Simulation summary

Within HSE06 on r2SCAN geometries, a Zn atom (bonded to 5 O; 2.90 Å from the defect) at interstitial H (charge +1; as a hydroxyl; nearest metals Zn at 2.3 Å, Zn at 2.6 Å, Zn at 2.6 Å, Zn at 2.7 Å and Ga at 2.8 Å) in amorphous form of InGaZnO₄ (remark: such values missed their lab check; a learned potential made the glass; the sign means little, as η is near 1) is found to have a C_Q(⁶⁷Zn) of -17.3 MHz.